Computed values

At the ωB97X-D3(BJ) level, gaseous AsMe2(NiPr2) (name: (diisopropylamino)dimethylarsine) shows a As-C distance (center to ligand) of 1.954 Å, a As-N distance of 1.834 Å, a C-As-C angle of 97 degrees, a smallest C-As-N angle of 100 degrees and a largest C-As-N angle of 102 degrees.